Computed values

With r2SCAN with semicore states, we obtain for an O atom (bonded to 1 In, 1 Ga and 1 Zn at 1.84 to 2.10 Å) in a-InGaZnO (In:Ga:Zn = 1:2:1) (quenched structure 8, no defects) (remark: such values missed their lab check; a learned potential made the glass) a ¹⁷O C_Q of 4.78 MHz.
With r2SCAN with semicore states, we obtain for an O atom (bonded to 3 In at 2.00 to 2.12 Å) in In-Zn-O in the amorphous phase (In:Zn at. ratio 5:1) (quenched structure 4, no defects) (remark: such values missed their lab check; a learned potential made the glass) a ¹⁷O C_Q of 4.25 MHz.